{"compound": "InTaF6", "space_group": "R-3", "method": "r2SCAN", "ρ_calc [g/cm³]": 5.23, "E_coh [eV per atom]": 5.09}
{"compound": "Cu9Hg2S7", "space_group": "C2", "method": "r2SCAN", "ρ_calc [g/cm³]": 6.38, "E_coh [eV per atom]": 3.36, "electronic DOS g(EF) [per eV per atom]": 0.275}
{"compound": "NaPO2F2", "space_group": "P-42_1m", "method": "rev-vdW-DF2", "ρ_calc [g/cm³]": 2.10, "formation energy with respect to competing phases [meV per atom]": 40}
{"compound": "PdK2Br3F3", "space_group": "R3m", "method": "r²SCAN+rVV10", "ρ_calc [g/cm³]": 3.66, "formation energy with respect to competing phases [meV per atom]": 88, "E_coh [eV per atom]": 3.14}
{"compound": "CuPt2Co", "space_group": "P4/mmm", "method": "r2SCAN", "ρ_calc [g/cm³]": 15.75, "E_coh [eV per atom]": 5.15, "electronic DOS g(EF) [per eV per atom]": 0.45}
{"compound": "Fe2CsTeSe2", "space_group": "Cmcm", "method": "r²SCAN+rVV10", "ρ_calc [g/cm³]": 5.04, "formation energy with respect to competing phases [meV per atom]": 0, "E_coh [eV per atom]": 3.81}
{"compound": "EuYbPCl", "space_group": "P-3m1", "method": "r2SCAN", "ρ_calc [g/cm³]": 6.32, "formation energy with respect to competing phases [meV per atom]": 42, "E_coh [eV per atom]": 4.11, "electronic DOS g(EF) [per eV per atom]": 0.61}
{"compound": "SbAs3Se6", "space_group": "Pm", "method": "r²SCAN+rVV10", "ρ_calc [g/cm³]": 5.46, "formation energy with respect to competing phases [meV per atom]": 34, "E_coh [eV per atom]": 2.96}
{"compound": "YAgTe2", "space_group": "P3m1", "method": "r2SCAN", "ρ_calc [g/cm³]": 5.88, "formation energy with respect to competing phases [meV per atom]": 18, "E_coh [eV per atom]": 3.96, "expt.": "density 6.6 g/cm³ (trigonal, CuScS2 type, X-ray)"}
{"compound": "europium(II) carbonate (EuCO3)", "space_group": "Pmmn", "method": "r²SCAN+rVV10", "ρ_calc [g/cm³]": 6.27, "formation energy with respect to competing phases [meV per atom]": 71, "E_coh [eV per atom]": 6.10}
{"compound": "Co2BaO3", "space_group": "Cmc2_1", "method": "r²SCAN+U+rVV10", "ρ_calc [g/cm³]": 5.68, "formation energy with respect to competing phases [meV per atom]": 30}
{"compound": "Li2Na3BO4", "space_group": "C2/c", "method": "PBE", "ρ_calc [g/cm³]": 2.51, "formation energy with respect to competing phases [meV per atom]": 150, "E_coh [eV per atom]": 4.30}
{"compound": "Mn2Li3O5", "space_group": "P-1", "method": "r²SCAN+U", "ρ_calc [g/cm³]": 4.08, "formation energy with respect to competing phases [meV per atom]": 26}
{"compound": "ReCrNa2O6", "space_group": "C2/m", "method": "r²SCAN+U", "ρ_calc [g/cm³]": 5.89}
{"compound": "titanium oxydifluoride (TiOF2)", "space_group": "Amm2", "method": "r²SCAN+U", "ρ_calc [g/cm³]": 2.79, "formation energy with respect to competing phases [meV per atom]": 23, "expt.": "TiOF2 (cubic, Pm-3m): density 3.09 g/cm³ (X-ray diffraction)"}
{"compound": "ReAg2F6", "space_group": "P-31m", "method": "r2SCAN", "ρ_calc [g/cm³]": 6.28, "E_coh [eV per atom]": 3.90}
{"compound": "GaPN2", "space_group": "I-42d", "method": "r2SCAN", "ρ_calc [g/cm³]": 4.44, "formation energy with respect to competing phases [meV per atom]": 468, "E_coh [eV per atom]": 4.00}
{"compound": "Tl4TiS4", "space_group": "Cc", "method": "PBE", "ρ_calc [g/cm³]": 5.77, "formation energy with respect to competing phases [meV per atom]": -59, "E_coh [eV per atom]": 3.57}
{"compound": "MoNi", "space_group": "Pmma", "method": "r2SCAN", "ρ_calc [g/cm³]": 9.97, "formation energy with respect to competing phases [meV per atom]": 51, "E_coh [eV per atom]": 5.13, "electronic DOS g(EF) [per eV per atom]": 0.80}
{"compound": "TaCsS3", "space_group": "Cmc2_1", "method": "r²SCAN+rVV10", "ρ_calc [g/cm³]": 4.88, "formation energy with respect to competing phases [meV per atom]": -42, "E_coh [eV per atom]": 5.04}
{"compound": "K2NiPdF6", "space_group": "P4/mmm", "method": "r²SCAN+U", "ρ_calc [g/cm³]": 4.16, "formation energy with respect to competing phases [meV per atom]": 11}
{"compound": "copper iron sulfide (CuFeS2)", "space_group": "F-43m", "method": "r2SCAN", "ρ_calc [g/cm³]": 4.22, "formation energy with respect to competing phases [meV per atom]": 75, "E_coh [eV per atom]": 4.08, "electronic DOS g(EF) [per eV per atom]": 0.50, "expt.": "CuFeS2 (I-42d): density 4.2 g/cm³"}
{"compound": "lead monoxide (PbO)", "space_group": "Pmmn", "method": "optB86b-vdW", "ρ_calc [g/cm³]": 9.11, "formation energy with respect to competing phases [meV per atom]": -191, "expt.": "PbO (phase not stated): density 9.5 g/cm³ (293 K)"}
{"compound": "WRuKO6", "space_group": "F-43m", "method": "r2SCAN", "ρ_calc [g/cm³]": 6.19, "E_coh [eV per atom]": 5.35, "electronic DOS g(EF) [per eV per atom]": 0.101}
{"compound": "Mg7Ca4N8", "space_group": "P3m1", "method": "r2SCAN", "ρ_calc [g/cm³]": 3.00, "formation energy with respect to competing phases [meV per atom]": 57, "E_coh [eV per atom]": 3.98}
{"compound": "SrB3C3", "space_group": "Pm-3n", "method": "r2SCAN", "ρ_calc [g/cm³]": 4.48, "E_coh [eV per atom]": 6.14, "electronic DOS g(EF) [per eV per atom]": 0.13}
{"compound": "NbTiBaNaO6", "space_group": "R3m", "method": "r2SCAN", "ρ_calc [g/cm³]": 5.19, "formation energy with respect to competing phases [meV per atom]": 19, "E_coh [eV per atom]": 6.18}
{"compound": "CuNaSiS3", "space_group": "P2_1", "method": "r²SCAN+rVV10", "ρ_calc [g/cm³]": 2.91, "formation energy with respect to competing phases [meV per atom]": 45, "E_coh [eV per atom]": 4.05}
{"compound": "SnLu2Te4", "space_group": "Fd-3m", "method": "r²SCAN+rVV10", "ρ_calc [g/cm³]": 6.41, "formation energy with respect to competing phases [meV per atom]": 106, "E_coh [eV per atom]": 4.32}
{"compound": "Al4Fe5Mn", "space_group": "P4/m", "method": "PBEsol", "ρ_calc [g/cm³]": 6.55, "electronic DOS g(EF) [per eV per atom]": 1.11}
{"compound": "Pd9Mn7", "space_group": "I4/mmm", "method": "r2SCAN", "ρ_calc [g/cm³]": 9.43, "formation energy with respect to competing phases [meV per atom]": -9, "E_coh [eV per atom]": 4.24, "electronic DOS g(EF) [per eV per atom]": 0.25}
{"compound": "Os6Re", "space_group": "P6_3/m", "method": "r2SCAN", "ρ_calc [g/cm³]": 22.35, "formation energy with respect to competing phases [meV per atom]": 5, "E_coh [eV per atom]": 8.08, "electronic DOS g(EF) [per eV per atom]": 0.55}